crystal & symmetry & case & theory & remark & electron affinity χ [eV] & observed \\
\hline
(001) monoclinic BaSiSe3 surface & C2/m & thickness t = 21.3 Å & HSEsol & - & 2.42 & - \\
(010) monoclinic CaLaAgTe3 surface & P2_1/m & thickness t = 10.8 Å & DFT-HSE06 & - & 3.79 & - \\
HgS & Pmmn & (100) surface, 8.4 Å film & EV93 & - & 4.32 & - \\
(110) cubic Rb3CrH6 surface & Fm-3m & thickness t = 12.3 Å & HISS & - & 1.29 & - \\
Ag2B2SSe3 & C2 & (100) surface, 9.0 Å film & DFT-r2SCAN & - & 3.94 & - \\
(010) orthorhombic BaHfSe3 surface & Cmcm & thickness t = 10.7 Å & HISS+SOC & - & 3.79 & - \\
ZrTiSnS6 & - & free-standing 2D crystal & r2SCAN+rVV10 & - & 5.95 & - \\
Ge3N4 & - & (0001)-oriented film, ~8 Å thick & DFT-PBEsol & - & 5.26 & - \\
monoclinic ordered W0.5Mo0.5STe & P2/m & free-standing 2D crystal, number of layers: 1 & optB88-vdW & doubtful & 3.27 & - \\
HfTeSe4 & - & free-standing 2D crystal & optPBE-vdW & - & 4.77 & - \\
(110) monoclinic Li2CaBr4 surface & C2/m & thickness t = 4.0 Å & HISS & - & 2.21 & - \\
(010) orthorhombic ordered InAs0.4Sb0.6 surface & Imm2 & thickness t = 11.2 Å & HISS & - & 4.10 & - \\
(11-20) hexagonal perovskite CsVCl3 surface & - & thickness t = 14.4 Å & DFT-r2SCAN & not the ground state & 2.48 & - \\
Rb2MgHF3 & - & (100) film, about 10 Å thick ({100} on the underlying tetragonal axes) & HSEsol & - & 0.68 & - \\
(100) tetragonal GeSc2Te4 surface & I-4m2 & thickness t = 5.8 Å & DFT-r2SCAN & - & 4.14 & - \\
(11-20) hexagonal CsScS2 surface & P6_3/mmc & thickness t = 5.7 Å & DFT-r2SCAN & - & 2.21 & - \\
BaCrO4 & Cmcm & (001) surface, 15.9 Å film & rVV10 & - & 4.44 & - \\
(11-20) rhombohedral KRhF6 surface & R-3m & thickness t = 11.3 Å & DFT-r2SCAN & doubtful: the smearing may have much effect on the result & 8.07 & - \\
(010) orthorhombic Sc2S3 surface & Fddd & thickness t = 7.7 Å & DFT (LDA) & - & 4.67 & - \\
(11-20) trigonal Zr2N2S surface & P-3m1 & thickness t = 5.4 Å & DFT-PBEsol & - & 3.27 & - \\
Al2PSb & R3m & (11-20) surface, 10.3 Å film & DFT-r2SCAN & - & 4.40 & - \\
Hf2SnSe6 & P-31m & sheet, 3 layers & DFT (LDA) & - & 5.95 & - \\
(010) monoclinic Ge3Se4 surface & C2/m & thickness t = 7.4 Å & DFT-PBEsol & - & 4.70 & - \\
α-cristobalite SiO2 & P41212 & (001) surface, 5.3 Å film & optB88-vdW & - & 4.23 & SiO2 (amorphous): electron affinity = 0.9 eV (300 K, approximate) \\
(110) monoclinic PbCO2Cl surface & C2/m & thickness t = 12.4 Å & HSE12s & - & 3.03 & - \\
(001) monazite-type SrSeO4 surface & - & thickness t = 3.5 Å & mBEEF & - & 2.89 & - \\
(11-20) rhombohedral Sr2AsI surface & R-3m & thickness t = 18.2 Å & EV93 & - & 2.00 & - \\
(100) tetragonal ordered CdSe0.5Te0.5 surface & P4/nmm & thickness t = 8.3 Å & DFT-HSE06 & - & 3.62 & - \\
(11-20) trigonal MgPb2SSe2 surface & P3m1 & thickness t = 10.2 Å & SCAN+rVV10 & - & 3.52 & - \\
MgSO4 & I-4 & (100) surface, 5.2 Å film & r2SCAN+D3(BJ) & - & 2.21 & - \\
Sr2SnI6 & C2/m & sheet, 2 layers & r2SCAN+rVV10 & - & 3.60 & - \\
(11-20) rhombohedral K2Na2HgAs2 surface & R-3m & thickness t = 10.6 Å & HSE03 & - & 2.40 & - \\